DFT results

crystal	system	method	remark	nuclear quadrupole coupling constant C_Q of ¹⁷O [MHz]
amorphous InGaZnO4 with a low mass density of 5.53 g cm⁻³	O atom (bonded to 1 In, 1 Ga and 2 Zn at 1.91 to 2.09 Å), quenched sample no. 4, free of defects	HSE06 on r2SCAN geometries	such values missed their lab check; a learned potential made the glass	2.47